First-principles data

formula  space group  method  result
tetragonal EuNi2Sb2  No. 139  r2SCAN meta-GGA  plasma energy ħω_p 3.92 eV; rms Fermi velocity ⟨v_F²⟩^(1/2) 4.74 ×10⁵ m/s; figure of merit ρ0λ 15.7 ×10⁻¹⁶ Ω m²; lowest Drude plasma frequency 3.89 eV; maximum plasma frequency 3.97 eV; figure of merit ρλ along the optimal transport axis 15.6 ×10⁻¹⁶ Ω m²
La2MgCrO6  P-1  r2SCAN+U  effective mass of holes in a direction inclined at 7° to [011] 5.1 m_0; effective mass of holes in a direction inclined at 19° to [1−10] 5.5 m_0; effective mass of holes in a direction inclined at 22° to [11−1] 9.9 m_0
hexagonal vanadium monoarsenide  No. 187  r2SCAN meta-GGA  g(EF) 0.30 per eV per atom
tetragonal MgHfZn2  No. 123  r2SCAN meta-GGA  shear modulus of elasticity 57.5 GPa; elastic modulus (E) 143 GPa; Poisson ratio (ν) 0.25; volumetric mass density 7.98 g/cm³; K 93.8 GPa; universal anisotropy 1.6
orthorhombic AgPdGaO4  No. 74  r2SCAN with spin–orbit coupling  valence-band spin splitting 0.00 meV; linear-in-k valence-band spin-splitting parameter 0.00 eV Å; SOC-induced conduction-band spin splitting 0.00 meV; SOC-induced spin-splitting parameter α (conduction band) 0.00 eV Å
monoclinic Sr2Zn2Sb3  No. 12  HSE06 hybrid DFT  calculated direct band gap 0.43 eV; calculated energy gap including spin-orbit interaction 0.30 eV; calculated lowest direct bandgap including spin-orbit interaction 0.37 eV
monoclinic Zn2(O2)(SeO4)2  No. 14  r2SCAN meta-GGA  calculated direct band gap 3.40 eV
triclinic Tl2PbMnCl6  No. 2  r2SCAN+U+rVV10  nearest-neighbour Mn–Cl distance 2.51 Å; nearest-neighbour Pb–Cl distance 2.84 Å; nearest-neighbour Tl–Cl distance 3.22 Å